Computed values

Compound & Space group & Case & Method & Remark & Result \\
\hline
YScTi2V2Ir4 & C222 & -3% biaxial strain in the (001) plane & r2SCAN & - & lattice parameter a 5.742 Å; cell length b 10.03 Å; c 6.139 Å; mass density 10.34 g/cm³; mean nearest-neighbor separation 2.584 Å; min. V–1NN distance 2.444 Å \\
magnesium fluorozirconate (MgZrF6) & P4/mmm & +0.8% biaxial strain in the (001) plane & PBEsol & - & volume 16.9 Å^3/atom \\
ordered PbS0.2Se0.4Te0.4 & R3m & - & GFN1-xTB (tight binding) & - & E_rel (reference: R-3m ordering, 29% unlike pairs) -2.422 meV atom⁻¹ \\
La4IrSeS2 & P2/m & - & HSE06 & - & computed Eg 0.00 eV \\
Ca5PdAg4 & P4/mmm & - & HSE06 & doubtful: it includes the strain energy of another functional's geometry & enthalpy of formation -0.36 eV/atom \\
Cu6Sn & R-3m & +1.5% biaxial strain in the (10-10) plane & LDA & - & computed Eg 0.00 eV \\
VFeCoNi & Pmmm & - & SevenNet-l3i5 (machine-learned potential) & - & shear modulus (VRH average) 88.83 GPa; Young's modulus E in the Hill approximation 235.9 GPa; isotropic Poisson ratio (VRH) 0.328; aggregate compressional wave velocity VP 6.447 km/s; polycrystalline shear wave velocity 3.262 km/s; θD from elastic constants 487.2 K \\
Ru3CuGa4 & R-3m & at 8 GPa & r2SCAN & - & lattice parameter a 4.188 Å; c 20.43 Å; mass density 10.37 g/cm³; mean nearest-neighbor separation 2.521 Å; min. Ga–1NN distance 2.495 Å; largest Ga–ligand distance in the first coordination shell 2.949 Å \\
zinc tin nitride (ZnSnN2) & Pna2_1 & on the lattice of ZnGeN2 & r2SCAN & - & computed smallest valence-to-conduction band gap at the same k-point 0.973 eV \\
MgGaAlSe2TeS & P1 & P1 order with 50% unlike pairs & PET-MAD-S 1.6 (machine-learned potential) & - & enthalpy of formation -0.98 eV/atom \\
RuIr2Ge & Fm-3m & - & PBEsol & - & net spin moment 0.38 μB/atom \\
Ag3NbO4 & I-42m & - & HSE06 & - & volume 16.7 Å^3/atom \\
Ge7Si2C & R3m & at 12 GPa & HLE17 & - & DOS near EF (about ±0.2 eV) 0.056 states/eV per atom \\
C18H10Te4 & P-1 & at 4.5 GPa & LDA & - & computed Eg 0.00 eV \\
La2FeRhGe4 & Amm2 & +1.5% biaxial strain in the (010) plane & MACE-MPA-0 (machine-learned potential) & - & strain energy per atom 4.640 meV atom⁻¹; average in-plane stress (tensile positive) 2.368 GPa \\
Cu2Se3 & Cmcm & - & LDA & - & DOS near EF (about ±0.2 eV) 0.484 states/eV per atom \\
TaMnNi6 & P4/mmm & - & HSE06 & - & DOS near EF (about ±0.2 eV) 0.266 states/eV per atom; spin polarization ratio near the Fermi energy -52.05 %; maximum site-projected spin moment 4.112 μB \\
HgMn3Se3Te & P3m1 & no spin & r2SCAN & - & volume 23.0 Å^3/atom \\
NbW2Ge2Si4 & Fmm2 & - & vdW-DF3-opt1 & - & enthalpy of formation -0.26 eV/atom \\
Zr6ZnSb2 & P-62m & - & PET-OMat-S (machine-learned potential) & - & lowest zone-center optical phonon frequency (negative if imaginary) 92.24 cm⁻¹ \\
ordered Cd0.2Mg0.8S0.6Te0.4 & Imm2 & - & PBEsol & - & conduction-band effective mass 0.21 m₀ \\
Cu2ZnGaTe4 & I-4 & +1% uniaxial strain along [100] & SevenNet-l3i5 (machine-learned potential) & - & strain energy per atom 0.414 meV atom⁻¹; applied uniaxial stress (σ > 0 for tension) 0.479 GPa \\
Nb2Mn3Al & P4/mmm & - & PET-OMat-S (machine-learned potential) & - & enthalpy of formation -0.17 eV/atom \\
Rh2Al3 & Fddd & - & PET-OMAD-S (machine-learned potential) & - & ΔE relative to I4/mmm 53.01 meV atom⁻¹ \\